DFT results

LaCoO3 (space group Pnma), (0 0 1) slab, 10.8 Å film by r2SCAN → mean nearest-neighbour distance 1.984 Å, separation of the film's two opposite outermost atomic planes 10.34 Å, shortest interatomic distance 1.847 Å
KNaCu2Te2 (space group P-3m1), (11-20) slab, 8.8 Å film by r2SCAN → mean nearest-neighbour distance 2.702 Å, separation of the film's two opposite outermost atomic planes 7.082 Å, shortest interatomic distance 2.428 Å
Ti2MoPd (space group Fm-3m), (1 1 0) slab, 6.6 Å film by r2SCAN → mean nearest-neighbour distance 2.654 Å, separation of the film's two opposite outermost atomic planes 4.319 Å, shortest interatomic distance 2.643 Å
Pd8SbSe2 (space group C2/m), (1 0 0) slab, 13.9 Å film by r2SCAN → mean nearest-neighbour distance 2.584 Å, separation of the film's two opposite outermost atomic planes 12.49 Å, shortest interatomic distance 2.461 Å
TiNbVIr (space group F-43m), (1 1 0) slab, 10.9 Å film by r2SCAN → mean nearest-neighbour distance 2.599 Å, separation of the film's two opposite outermost atomic planes 9.081 Å, shortest interatomic distance 2.532 Å
TaSn2SSe5 (space group Cm), free-standing 2D crystal, 1 layer by r2SCAN+D3(BJ) → mean nearest-neighbour distance 2.592 Å, geometric thickness (center to center of the outermost atoms) 3.426 Å, lattice parameter a 3.700 Å, b-axis lattice constant 19.99 Å
ZrInSn (space group Cmcm), (0 0 1) slab, 4.2 Å film by r2SCAN → mean nearest-neighbour distance 2.911 Å, separation of the film's two opposite outermost atomic planes 2.458 Å, shortest interatomic distance 2.807 Å
In2Ga4As3Sb3 (space group P31m), (10-10) slab, 6.4 Å film by r2SCAN → mean nearest-neighbour distance 2.524 Å, separation of the film's two opposite outermost atomic planes 4.863 Å, shortest interatomic distance 2.409 Å
NiAuSnBi (space group P3m1), (11-20) surface, 4.2 Å film by r2SCAN → mean nearest-neighbour distance 2.565 Å, separation of the film's two opposite outermost atomic planes 2.802 Å, shortest interatomic distance 2.510 Å
Sb2S3 (space group P2_1/m), free-standing 2D crystal, 1 layer by r2SCAN+D3(BJ) → mean nearest-neighbour distance 2.510 Å, geometric thickness (center to center of the outermost atoms) 2.950 Å, lattice parameter a 3.834 Å, b-axis lattice constant 11.83 Å
TiV2Ir (space group Ama2), (1 1 0) slab, 7.8 Å film by r2SCAN → mean nearest-neighbour distance 2.431 Å, separation of the film's two opposite outermost atomic planes 6.948 Å, shortest interatomic distance 2.332 Å
ZnIn2GeN4 (space group I-42m), (100) surface, 9.5 Å film by r2SCAN → mean nearest-neighbour distance 1.933 Å, separation of the film's two opposite outermost atomic planes 9.080 Å, shortest interatomic distance 1.826 Å
Ca4In2O (space group I4_1/amd), (0 0 1) slab, 13.7 Å film by r2SCAN → mean nearest-neighbour distance 2.654 Å, separation of the film's two opposite outermost atomic planes 11.98 Å, shortest interatomic distance 2.336 Å
MnPtAl (space group P63/mmc), (11-20) surface, 4.3 Å film by PBEsol → mean nearest-neighbour distance 2.572 Å, separation of the film's two opposite outermost atomic planes 2.436 Å, shortest interatomic distance 2.537 Å
LaCoPdP2 (space group P4/nmm), (110) surface, 4.1 Å film by r2SCAN → mean nearest-neighbour distance 2.378 Å, separation of the film's two opposite outermost atomic planes 2.780 Å, shortest interatomic distance 2.158 Å
MoMn2Ga (space group P4/mmm), (110) surface, 6.3 Å film by r2SCAN (remark: doubtful) → mean nearest-neighbour distance 2.646 Å, separation of the film's two opposite outermost atomic planes 4.768 Å, shortest interatomic distance 2.601 Å
BaMgO2 (space group Pnma), (0 0 1) slab, 6.0 Å film by PBEsol → mean nearest-neighbour distance 2.078 Å, separation of the film's two opposite outermost atomic planes 4.122 Å, shortest interatomic distance 1.899 Å
Sr5N2S2 (space group C2/m), (0 1 0) slab, 9.7 Å film by PBEsol → mean nearest-neighbour distance 2.586 Å, separation of the film's two opposite outermost atomic planes 7.435 Å, shortest interatomic distance 2.449 Å
LaZnSi (space group P6_3/mmc), (11-20) slab, 4.2 Å film by r2SCAN → mean nearest-neighbour distance 2.621 Å, separation of the film's two opposite outermost atomic planes 2.300 Å, shortest interatomic distance 2.363 Å
SrMgAu2Ga2 (space group P-3m1), (10-10) surface, 11.6 Å film by r2SCAN → mean nearest-neighbour distance 2.730 Å, separation of the film's two opposite outermost atomic planes 10.48 Å, shortest interatomic distance 2.494 Å
FeCo3Ni4 (space group R3m), (11-20) slab, 3.7 Å film by PBEsol → mean nearest-neighbour distance 2.318 Å, separation of the film's two opposite outermost atomic planes 2.363 Å, shortest interatomic distance 2.219 Å
InPbClI2 (space group Cmcm), free-standing 2D crystal, 1 layer by r2SCAN+rVV10 → mean nearest-neighbour distance 3.051 Å, geometric thickness (center to center of the outermost atoms) 6.118 Å, lattice parameter a 4.473 Å, b-axis lattice constant 10.90 Å
Ag4SnSb (space group P4/mmm), (1 1 0) slab, 10.5 Å film by PBEsol → mean nearest-neighbour distance 2.843 Å, separation of the film's two opposite outermost atomic planes 8.105 Å, shortest interatomic distance 2.825 Å
Ti3Pd2 (space group P4/mmm), (101) surface, 11.2 Å film by PBEsol → mean nearest-neighbour distance 2.634 Å, separation of the film's two opposite outermost atomic planes 10.72 Å, shortest interatomic distance 2.453 Å